{"compound": "tetragonal MnBiO4", "space_group": "No. 141", "method": "HISS", "calculated bandgap energy [eV]": 1.25}
{"compound": "rhombohedral Mn3SiGe", "space_group": "No. 166", "method": "r²SCAN", "magnetic moment per atom [Bohr magnetons per atom]": 1.58}
{"compound": "orthorhombic Ta5Pd(100) slab", "space_group": "No. 65", "system": "9.2-Å-thick slab", "method": "EAM (force field)", "specific surface energy [J m-2]": 1.82}
{"compound": "trigonal Au4AgIn3Bi2", "space_group": "No. 156", "system": "Sn substitutional on Bi (11-fold site), 1 of 6 replaced", "method": "PET-OMat-S (machine-learned potential)", "substitution energy E_sub [eV]": -0.27}